Compound & Space group & Theory & Remark & Excess enthalpy over a mechanical mixture of P$\bar{6}$2m Ba$_2$H$_3$NO$_6$ and P$\bar{6}$2m Sr$_2$H$_3$NO$_6$ [meV/atom] \\
\hline
BaSrH$_3$NO$_6$ & No. 174 & PBE & doubtful: the cell and its end members may not have kept one structure & 3.122 \\